compound; symmetry; system; measured; functional; remark; EA [eV]
indium monoantimonide (InSb); -; (110)-oriented film, thickness ≈ 14 Å, As substituted for the outermost Sb; -; HSE; -; 3.9
MoSSe; P-3m1; atomically thin sheet, 4 ML; -; HSE06@PBE; -; 4.3
ordered Ge0.5Si0.5CrSe3; -; In_Si center in a sheet, site fraction 1/4; -; GGA-PBE; doubtful; 5.0
α-tin(II) oxide; P4/nmm; atomically thin sheet, 3 ML; SnO (P4/nmm): electron affinity 3.8 eV (printed film about 4 nm thick, UPS); revPBE+D3; -; 3.6
ordered W0.5Mo0.5SSe; Cm; atomically thin sheet, layer count 1; -; LDA; -; 4.3
GeTiO3; R-3; atomically thin sheet, 2 ML; -; HSE; -; 3.5
ScCu2AlO4; P-3m1; (11-20) surface, 7.5 Å film; -; AM05; -; 2.3
Al2PAs; R3m; (11-20) surface, 13.8 Å film; -; HSE; -; 4.4